Computed values

Si(001)-2×1 surface without adsorbates, band of the scissor of GeH2 bonded to Ge (mixed with the scissor of GeH2 bonded to Ge and Si; one mode per cell) at the reacting site after the step Ge2H6(g) → Ge2H5* + H* (at neighbouring atoms of two dimers in one row (bare Si and bare Si)), supercell cross-section 2.4 nm²; DFT (PBEsol) (remark: not checked against measurements; the product may have lower forms); infrared intensity per cell for polarization perpendicular to the surface 1.7 km/mol
hydroxylated (101) face of α-cristobalite SiO2 with 4.9 OH nm⁻² present as single silanols, band of the Si-O stretch of OH bonded to Si (mixed with the bend of OH bonded to Si; motion of the slab's own bonds; 4 modes per cell) at the reacting site before the step O-H* + Hf(MeCp)2Me(OMe) → O-Hf(MeCp)2(OMe)* + CH4, supercell cross-section 1.6 nm²; r2SCAN+rVV10 (remark: not checked against measurements); infrared intensity per cell for polarization perpendicular to the surface 370 km/mol
β-Si3N4(0001) with 6.0 NH2 and 6.0 NH per nm², band of the C-C stretch of CH3 bonded to C (mixed with the wag of CH2 bonded to C and Si; one mode per cell) at the reacting site after the step N-H* + Si(nPr)Cl3 → N-Si(nPr)Cl2* + HCl, 1.5 nm² cell; r2SCAN+rVV10 (remark: not checked against measurements; the product may have lower forms); infrared intensity per cell for polarization perpendicular to the surface 0.0 km/mol
Ge(001)-2×1 with adsorbed H on all spectator sites, band of the Ge-Si stretch of SiH3 bonded to Ge (2 modes per cell) at the reacting site after the step Si2H6(g) → SiH3* + SiH3* (at the two atoms of one dimer (bare Ge and bare Ge)), supercell cross-section 2.6 nm²; DFT (PBEsol) (remark: not checked against measurements; the product may have lower forms; rough, from few k-points); in-plane IR intensity per cell (x + y) 1.9 km/mol